Computed values

r2SCAN meta-GGA predicts that In-site B (BIn) in AlInP2 [P-4m2, no. 115] has a closest boron–phosphorus distance, charge state 0 of 2.08 Å and a displacement of B from the lattice site in charge state 0 of 0.01 Å.